## amorphous SiO2 with 4.1 OH per nm², reaction O-[C3H9Si]* + Ir(MeCp)(chd) → O-Ir(chd)* + [C3H9Si]MeCp (Ir(MeCp)(chd) = (1,3-cyclohexadiene)(methylcyclopentadienyl)iridium) at a full inhibitor layer of (dimethylamino)trimethylsilane (bound by SiMe3(NMe2) + H* → SiC3H9* + C2H7N; 2.8 per nm²), 1.45 nm² cell, gas at 10 Pa
transition-state theory on ωB97M-V//r2SCAN+rVV10 results
remark: not checked against measurements; from a constrained structure, not a true saddle; one patch of a glass that a learned potential made; the slab has a lower form; with estimated vibrations
decadic logarithm of the rate coefficient in s⁻¹ for reaction out of the adsorbed state at 250 °C: -30.1

## bare Cu(111), reaction [C4H9S]* + Ru(EtCp)(NC4H4) → EtCp* + [C4H9S]Ru(NC4H4) (Ru(EtCp)(NC4H4) = (ethylcyclopentadienyl)(pyrrolyl)ruthenium) at a full inhibitor layer of butanethiol (bound by BuSH → C4H9S* + ½ H2; 6.1 per nm²), 1.48 nm² cell, gas at 10 Pa
transition-state theory on rev-vdW-DF2//r2SCAN+rVV10 results
remark: not checked against measurements; a structure isn't fully relaxed; a surface atom is drawn up, over an unknown barrier; an inhibitor lifts off the surface, over an unknown barrier; from a constrained structure, not a true saddle; with estimated vibrations
decadic logarithm of the rate coefficient in s⁻¹ for reaction out of the adsorbed state at 250 °C: -29.0

## a-HfO2 with an OH site density of 6.7 sites/nm², reaction O-H* + HfCp(OMe)3 → O-Hf(OMe)3* + CpH (HfCp(OMe)3 = (cyclopentadienyl)trimethoxohafnium) at a full inhibitor layer of butanethiol (bound by BuSH + OH* → C4H9S* + H2O; 3.3 per nm²), 1.19 nm² cell, gas at 10 Pa
transition-state theory on ωB97M-V//r2SCAN+rVV10 results
remark: not checked against measurements; one patch of a glass that a learned potential made; with estimated vibrations
decadic logarithm of the rate coefficient in s⁻¹ for reaction out of the adsorbed state at 250 °C: -8.2

## bare Ru(0001), reaction [C6H5N]H* + NiCp2 → [C6H5N]Ni(C5H5)* + CpH (NiCp2 = bis(cyclopentadienyl)nickel) at a full inhibitor layer of aniline (bound by aniline → C6H6N* + ½ H2; 1.9 per nm²), less one molecule per cell,, 1.57 nm² cell, gas at 10 Pa
transition-state theory on optB88-vdW//r2SCAN+rVV10 results
remark: not checked against measurements; a higher saddle may lie on the way; a spectator ligand has slipped on or left its metal; its electronic state is in doubt; with estimated vibrations
decadic logarithm of the rate coefficient in s⁻¹ for reaction out of the adsorbed state at 250 °C: -7.8

## bare (110) face of tungsten, reaction Mo(NtBu)2(NMe2)2 → Mo(NtBu)(NMe2)2* + NtBu* (Mo(NtBu)2(NMe2)2 = bis(tert-butylimido)bis(dimethylamido)molybdenum) at a full inhibitor layer of butanethiol (bound by BuSH → C4H9S* + ½ H2; 6.1 per nm²), 1.48 nm² cell, gas at 10 Pa
transition-state theory on optB88-vdW//r2SCAN+rVV10 results
remark: not checked against measurements; a surface atom is drawn up, over an unknown barrier; from a constrained structure, not a true saddle; the top may be a constrained point on the way into the layer; with estimated vibrations
decadic logarithm of the rate coefficient in s⁻¹ for reaction out of the adsorbed state at 250 °C: -78.4

## pristine TiN(100), reaction [C3H4F3S]* + Ru(EtCp)2 → EtCp* + [C3H4F3S]Ru(EtCp) (Ru(EtCp)2 = bis(ethylcyclopentadienyl)ruthenium) at a full inhibitor layer of CF3C2H4SH (bound by CF3C2H4SH → C3H4SF3* + ½ H2; 5.6 per nm²), 1.78 nm² cell, gas at 10 Pa
transition-state theory on optB88-vdW//r2SCAN+rVV10 results
remark: not checked against measurements; from a constrained structure, not a true saddle; with estimated vibrations
decadic logarithm of the rate coefficient in s⁻¹ for reaction out of the adsorbed state at 250 °C: -107.1